formula	space group	case	theory	remark	surface formation energy [J m-2]
NiPdGe$_{2}$(010)	No. 11	film thickness 5.3 Å	DFT-r2SCAN	-	1.30
HgCdMgS$_{3}$(010)	No. 44	film thickness 8.2 Å	DFT-PBEsol	-	0.42
Zr3Ir2RhGa3	P-62m	(10-10) surface, 18.6 Å film	HISS	doubtful: it includes the strain energy of another functional's geometry	2.38
YAsS	Pnma	(010) surface, 9.4 Å film	DFT (LDA)	doubtful: it includes the strain energy of another functional's geometry	1.50